Within DD-PBE0 on HSE06 geometries, a Mn_Ga center in gallium(III) arsenide (charge 0, spin 2, about C3v symmetry, nucleus: Mn with 4 As at 2.50 to 2.52 Å, part of the defect and with the most spin) (remark: not checked against measurements) is found to have a quadrupole coupling eQVzz/h of ⁵⁵Mn of 24.0 MHz.